Computed values

compound; case; functional; remark; minimum Mo-O distance between adsorbate Mo and surface O [Å]; shortest O-H···Cl hydrogen bond length, from surface H to acceptor Cl [Å]; largest adsorption-induced change in Mo-Cl bond length [Å]
MoCl5 adsorbed on GaN(0001), with OH on three in four of the top Ga atoms and H2O on the rest; coverage 0.95 per nm², intact; r²SCAN+rVV10; "the slab has an unscreened polarization field; the surface is metastable, as it has a lower form; at best metastable, as a reacted form is lower in r2SCAN+rVV10; a bond of the surface opens"; 1.83; 1.94; 0.144